First-principles data

formula	symmetry	case	functional	remark	integrated p spin density inside the atomic PAW sphere [electrons]
wurtzite gallium nitride	P6_3mc, no. 186	(O_N + V_Ga) complex, charge -1, spin 1/2, about C1 symmetry, nucleus: N with 3 Ga at 1.92 to 1.93 Å, with the most spin	HSE06	-	0.540
β-silicon nitride	P6_3/m, no. 176	(P_Si + V_N) complex, charge -1, spin 1/2, on the N site with 3 Si at a mean 1.74 Å, about C1 symmetry, nucleus: N with 3 Si at 1.72 to 1.81 Å, 3.3 Å from the atom with the most spin	HSE06	this charge is never the stable one	0.019
sapphire (alumina)	-	(Ge_Al + V_O) complex, charge 0, spin 1/2, about C1 symmetry, nucleus: O with 3 Al at 1.81 to 1.92 Å, 2.31 Å from the atom with the most spin	HSE06	-	0.028
alpha-quartz SiO2	P3221	B on Si's site next to N on O's site, charge 0, spin 1, about C1 symmetry, nucleus: O with 2 Si at 1.59 to 1.62 Å, 2.63 Å from the atom with the most spin	HSE06	the ground state is unsure; HSE06, which gave the structure, may spread the hole too far	0.025
hafnon (hafnium silicate)	-	(N_O + V_O) complex, charge 0, spin 1/2, about Cs symmetry, nucleus: N with 1 Si at 1.63 Å and 2 Hf at 2.11 Å, part of the defect, 1.63 Å from the atom with the most spin	HSE06	this charge is never the stable one	0.080
Si2N2O (disilicon dinitride oxide)	Cmc2_1, no. 36	(C_N + V_O) complex, charge 0, spin 1/2, about C1 symmetry, nucleus: N with 3 Si at 1.72 to 1.73 Å, 2.8 Å from the atom with the most spin	HSE06	-	0.023
baddeleyite-type hafnium oxide	-	point defect Ti_Hf, charge -1, spin 1/2, about C1 symmetry, nucleus: O with 1 Ti at 2.03 Å and 2 Hf at 2.03 to 2.09 Å, 2.03 Å from the atom with the most spin	HSE06	-	-0.002
rutile GeO2	P42/mnm	vacancy of Ge next to interstitial H, charge -2, spin 1/2, about Cs symmetry, nucleus: O with 3 Ge at 1.87 to 1.91 Å, 2.66 Å from the atom with the most spin, mean of 2 alike	HSE06	-	0.016
β-gallium oxide	-	point defect V_O, charge +1, spin 1/2, on the O site with 3 Ga at a mean 1.91 Å, about Cs symmetry, nucleus: O with 3 Ga at 1.83 to 1.96 Å, 3.23 Å from the atom with the most spin, mean of 2 alike	HSE06	this charge is never the stable one	0.008
tetragonal strontium titanate	-	point defect Al_Ti, charge +1, spin 1, about C1 symmetry, nucleus: O with 1 Al at 1.87 Å, 1 Ti at 2.04 Å and 4 Sr at 2.76 to 2.81 Å, 2.58 Å from the atom with the most spin	HSE06	some of the distortion may be the host's own	0.194
anatase TiO2	I41/amd	Mg on Ti's site, charge -1, spin 1/2, about C2v symmetry, nucleus: O with 3 Ti at 1.93 to 1.99 Å, 2.71 Å from the atom with the most spin, mean of 4 alike	HSE06	this charge is never the stable one	0.032
HfZrO4	Pc	La on Hf's site, polar orthorhombic phase, Hf and Zr in alternate (001) planes, charge +2, spin 3/2, about C1 symmetry, nucleus: O with 2 Zr at 2.09 to 2.34 Å, 1 Hf at 2.20 Å and 1 O at 2.25 Å, 2.78 Å from the atom with the most spin	HSE06	a lower, rearranged state exists; the defect's images may have set the spin's place	0.440
wurtzite aluminum nitride	-	point defect Al_i, charge 0, spin 1/2, about Cs symmetry, nucleus: N with 4 Al at 1.85 to 1.90 Å, 3.65 Å from the atom with the most spin	HSE06	-	0.033
InGaZnO4	P2/m	vacancy of In, Ga and Zn ordered in rows, charge 0, spin 1/2, on the In site with 6 O at a mean 2.19 Å, about C1 symmetry, nucleus: O with 2 Ga at 1.87 to 1.91 Å and 1 Zn at 2.00 Å, 2.76 Å from the atom with the most spin	HSE06	the state is in doubt	0.013
bixbyite indium oxide	Ia-3, no. 206	point defect Cu_In, charge +1, spin 3/2, on the In site with 6 O at a mean 2.18 Å, about C1 symmetry, nucleus: O with 1 Cu at 2.01 Å and 3 In at 2.17 to 2.23 Å, 2.01 Å from the atom with the most spin, mean of 2 alike	HSE06	the ground state is unsure	0.157
MgO	Fm-3m	vacancy of Mg, charge -1, spin 1/2, about C4v symmetry, nucleus: O with 6 Mg at 2.08 to 2.15 Å, 2.93 Å from the atom with the most spin, mean of 4 alike	HSE06	HSE06, which gave the structure, may spread the hole too far	0.024
monoclinic zirconia	P2_1/c, no. 14	point defect Cu_Zr, charge +1, spin 1, about C1 symmetry, nucleus: O with 1 Cu at 1.84 Å and 2 Zr at 2.36 to 2.44 Å, with the most spin	HSE06	a lower, rearranged state exists	0.733
BN (boron nitride)	F-43m, no. 216	(V_B + V_N) complex, charge +2, spin 1, about C3v symmetry, nucleus: N with 3 B at 1.52 to 1.53 Å, with the most spin, mean of 3 alike	HSE06	-	0.391